Computed values

Crystal & Space group & Case & Method & Bulk modulus K [GPa] \\
\hline
Al$_{5}$InSb$_{2}$As$_{4}$ & P3m1, #156 & - & PET-OMat-S+D3(BJ) (machine-learned potential) & 61 \\
Pd3Ni3GeSi5 & P4mm & - & hybrid DFT (HSE06) & 172 \\
RbLiTiF$_{6}$ & P312, #149 & - & PET-MAD-S 1.6 (machine-learned potential) & 30 \\
CsMgIrCl$_{6}$ & P312, #149 & - & PET-MAD-S 1.6 (machine-learned potential) & 20 \\
Sr$_{4}$AuZn$_{3}$ & Pmm2, #25 & - & PET-MAD-S 1.6 (machine-learned potential) & 30 \\
osmium tetraphosphide (OsP$_{4}$) & C222$_{1}$, #20 & - & MACE-MPA-0 (machine-learned potential) & 168 \\
KInSe$_{2}$ & R-3m, #166 & with the lattice vectors of AgInSe$_{2}$ & DFT (r2SCAN) & 94 \\
Mg$_{2}$SbAs$_{3}$ & Cmc2$_{1}$, #36 & - & DFT (r2SCAN) & 50 \\
Ta3W2CN4 & P3m1 & on the lattice of Ta3Zr2CN4 & DFT (r2SCAN) & 258 \\
LiLuS$_{2}$ & R-3m, #166 & - & DFT-PBEsol & 55 \\
TlPb$_{2}$F$_{5}$ & I4/mmm, #139 & - & vdW-DF3-opt2 & 32 \\
antimonous chloride (SbCl$_{3}$) & P-31m, #162 & - & rVV10 & 13 \\